Computed values

hexagonal GeSb4Te7 (P-3m1), +2.4% biaxial strain in the (0001) plane; rev-vdW-DF2; atomic volume: 32.3 Å3/atom